Simulation summary

Calculations on wurtzite magnesium selenide [P63mc, no. 186] (-0.75% strain applied along the [11-20] axis) with TASK yield a mean electron mass of 0.26 m_e.
With HSE06+D3(BJ), we obtain for orthorhombic C3H5N3O8 [Cmc21, no. 36] (at a pressure of 4 GPa) (remark: doubtful) a mean electron mass of 5.86 m_e.
Calculations on cubic CoPO [P213, no. 198] with MGGAC yield a mean electron mass of 1.99 m_e.
With DFT-PBEsol, we obtain for monoclinic ordered Ga0.4Sc0.6N [C2/m, no. 12] (+2% biaxial strain parallel to (010)) (remark: doubtful) a mean electron mass of 0.43 m_e.
Calculations on monoclinic ordered Cd0.125Hg0.125Zn0.75Te [Cm, no. 8] (-3% strain applied along the [010] axis) with DFT (r2SCAN) yield a mean electron mass of 0.10 m_e.
Calculations on monoclinic Ba3MoO6 [C2/m, no. 12] with SCAN+rVV10 yield a mean electron mass of 0.84 m_e.
Calculations on monoclinic ordered ZnS0.5Se0.5 [Cm, no. 8] with DFT (r2SCAN) yield a mean electron mass of 0.16 m_e.
With DFT-PBEsol, we obtain for rhombohedral ordered LiMg0.5Zn0.5N [R3m, no. 160] a mean electron mass of 0.19 m_e.
Calculations on tetragonal LaVO4 [I41/amd] (+2% uniaxial strain along [100], other dimensions held) with DFT-PBEsol yield a mean electron mass of 1.20 m_e.
With LAK, we obtain for orthorhombic NaGaSTe [Ima2, no. 46] (at a pressure of 4.5 GPa) a mean electron mass of 0.33 m_e.
With WC, we obtain for trigonal SnB2O3F2 [P31m, no. 157] a mean electron mass of 1.12 m_e.
Calculations on hexagonal cadmium selenide (-2.4% strain applied along the [1-100] axis) with optB88-vdW yield a mean electron mass of 0.05 m_e. As measured, unstrained CdSe (P63mc) has an electron mass of 0.13 m_e (at Γ).